BaCuSiGe₂ (I4mm) | DFT-PBEsol | bulk modulus B_0 76 GPa